N loss from TiNI2* to give TiI2* and N* on N/Ti-terminated TiN(100) was studied in harmonic transition-state theory on rev-vdW-DF2 (remark: this method missed its lab check on barriers; a much lower path may exist), where its lg(k_fwd/s⁻¹) at 200 °C equals -23.7, its lg(k_fwd/s⁻¹) at 300 °C equals -17.4, its lg(k_fwd/s⁻¹) at 400 °C equals -12.9 and its log10 of the site-normalized backward rate constant in s⁻¹ at unit coverages, 300 °C equals 7.1.

O-vacancy defect near the interface of an amorphous HfO2 film on amorphous In3GaZn2O8 (2.9 Å into the amorphous In3GaZn2O8 from interface 1, total charge 0, reaction: the O vacancy + H2 → 2 H on its cations) was studied in RPBE (remark: one path at one site in one model; the reactants have a lower arrangement; not checked against measurements), where its activation energy of the forward reaction equals 1.23 eV and its reaction energy, ΔE equals 0.23 eV.

Within DFT-r2SCAN, Al-Y divacancy in Al2Y (space group Fd-3m) (remark: this method missed its lab check on diffusion in compounds) is found to have an E_f,eff (300 °C, stoichiometric composition) of 3.13 eV.

Within DFT (LDA), tetragonal (P42/nmc) ZrO2 with Si on 6.25% of the cation sites (stress-free, one quasi-random Zr30Si2O64 cell) (remark: the same calculation in r2SCAN+rVV10 missed its lab check) is found to have an orientationally averaged static dielectric constant, clamped cell of 34.1, a lowest principal low-frequency permittivity at constant strain, electronic plus ionic of 25.8, an intermediate principal static dielectric constant (strain-clamped) of 36.0 and a largest principal static ε_r at constant strain of 40.6.

Within DFT-r2SCAN, a free-standing 0.62 nm thick (010) film of TiSi2 (space group Fddd) (with a the shortest axis and c the longest, 9 atomic layers, both faces Si-terminated and cut 0.72 Å above the next Ti layer) (remark: not checked against measurements) is found to have a formation energy per atom relative to the parent bulk crystal at 0 K of 0.524 eV atom⁻¹ and an excess energy per unit nominal surface area at 0 K of 1.86 J m⁻².

Within DFT-HSE06, polar orthorhombic (Pca21) ZrO2 with Ti on 6.25% of the cation sites (stress-free, one quasi-random Zr30Ti2O64 cell, single domain, axis 1 the long one and 3 along the polarization as counted from fluorite) (remark: not checked against measurements) is found to have an elastic modulus C11 of 284 GPa, an elastic modulus C22 of 384 GPa, an elastic modulus C33 of 383 GPa, an elastic modulus C23 of 119 GPa, an elastic modulus C13 of 71 GPa and an elastic modulus C12 of 101 GPa.

an O vacancy near the interface of monoclinic HfO2(001) on amorphous SiO2 (4.6 Å into the amorphous SiO2 from interface 2, at a site bonded to 2 Si) was studied in DFT-r2SCAN (remark: one site in one model; not converged with the cell's size; the same calculation in HSE06 missed its lab check), where its disproportionation energy U_eff for 2 D^q → D^(q+1) + D^(q−1), q = +1 equals -0.86 eV.

Within r²SCAN+rVV10//rev-vdW-DF2, CH3NCH2 on the mixed aluminum/rhodium-terminated RhAl (110) surface (remark: the same calculation in rev-vdW-DF2 missed its lab check on binding energies) is found to have a Gibbs free energy change on adsorption (harmonic) at 200 °C and 10 Pa of -0.10 eV, a Gibbs free energy change on adsorption (harmonic) at 300 °C and 10 Pa of 0.17 eV and a Gibbs free energy change on adsorption (harmonic) at 400 °C and 10 Pa of 0.45 eV.

Within r²SCAN on r²SCAN+rVV10 geometries, a surface Rh atom (bonded to 9 Rh, and to S of the adsorbate; 0.1 Å above the adsorbate-free surface's top heavy atom) beside intact adsorbed SOCl2 on bare Rh(111) surface (surface coverage 1.01 nm⁻²) (remark: at best metastable, as a reacted form is lower) is found to have a Bader effective charge of rhodium in the ground state of -0.05 e and a Bader charge of Rh with the core hole (hole charge included) of -0.15 e.

the fragmentation of an isolated RuO2(OH) molecule into RuO2⁻ and OH upon electron attachment was studied in B2GP-PLYP-D3(BJ)//ωB97X-D3(BJ) (remark: not checked against measurements), where its thermochemical onset at 0 K equals 1.21 eV.

A surface Si atom (bonded to 4 N; 0.7 Å below the surface's top heavy atom; one of 12 alike) of pristine β-Si3N4(10-10) was studied in r²SCAN ΔSCF on r²SCAN+rVV10 geometries (remark: its lab check passed, but had no case like this), where its Si 2p3/2 BE (vs. E_vac, one-point calibration to experiment) equals 106.92 eV, its binding energy offset of the silicon 2p3/2 photoemission peak from the substrate's own peak equals -0.47 eV, its initial-state Si 2p3/2 chemical shift referenced to the substrate signal equals -0.56 eV and its core-hole screening contribution to the Si 2p3/2 BE shift relative to the substrate signal equals 0.09 eV.

An O atom (bonded to 3 Ga at 1.80 to 2.09 Å) in non-crystalline Ga-Zn oxide of metal composition Ga:Zn = 5:1 (quenched sample no. 2, free of defects) was studied in LAK on r²SCAN geometries (remark: such values missed their lab check; a learned potential made the glass), where its electric quadrupole coupling constant C_Q of the O-17 nucleus equals 5.68 MHz.